Computed values

PBEsol gives a (100) film of ZrAu2Al2 (about 8 Å thick, with In for the outermost Al) (remark: doubtful: the cells may differ in a second way, such as a distortion that only some of them made, so their differences needn't come from the stated change) a distance from a replaced site to the nearest atom of the rest of the film of 2.735 Å. PBEsol gives a (0001) film of Ru4Co (about 11 Å thick ({111} on the underlying cubic axes), with Fe for the outermost Ru) (remark: doubtful) a distance from a replaced site to the nearest atom of the rest of the film of 2.563 Å. PBEsol gives a (001) film of Au5Cu4 (~7 Å thick, outermost Au replaced by Ag) (remark: doubtful: the result may have an error that comes from the set-up or the analysis) a distance from a replaced site to the nearest atom of the rest of the film of 2.672 Å.